Cd1 Hg1 Mg2 Se4 (I$\bar{4}$2m)
functional: r2SCAN+SOC
equilibrium electron-hole pair density of the undoped crystal at 900 K: 4.1e+15 per cm³

Mo1 O3 (Cmcm)
functional: r2SCAN+SOC
remark: The undoped crystal's own electrons and holes change the coefficient by 10 μV/K or more up to 10¹⁸ per cm³ at 300 K, up to 10²⁰ at 600 K and up to 10²⁰ at 900 K, and the second set's often at heavier doping and lower temperature too. Those values, of which some even have their sign reversed, hang on the gap, and on giving electrons and holes the same relaxation time. r2SCAN usually makes a gap too narrow. HSE06 gives these bands a gap of 1.10 eV
equilibrium electron-hole pair density of the undoped crystal at 300 K: 1.1e+17 per cm³
equilibrium electron-hole pair density of the undoped crystal at 600 K: 6.9e+18 per cm³
equilibrium electron-hole pair density of the undoped crystal at 900 K: 3.3e+19 per cm³

Ca1 Sn5 Te6 (C2/m)
functional: r2SCAN+SOC
remark: The undoped crystal's own electrons and holes change the coefficient by 10 μV/K or more up to 10¹⁸ per cm³ at 600 K and up to 10¹⁹ at 900 K, and the second set's often at heavier doping and lower temperature too. Those values hang on the gap, and on giving electrons and holes the same relaxation time. r2SCAN usually makes a gap too narrow. HSE06 gives these bands a gap of 0.51 eV
equilibrium electron-hole pair density of the undoped crystal at 300 K: 1.3e+15 per cm³
equilibrium electron-hole pair density of the undoped crystal at 600 K: 2.9e+17 per cm³
equilibrium electron-hole pair density of the undoped crystal at 900 K: 3.6e+18 per cm³

Cd3 Mg1 Te4 (P$\bar{4}$3m)
functional: r2SCAN+SOC
equilibrium electron-hole pair density of the undoped crystal at 900 K: 3.5e+15 per cm³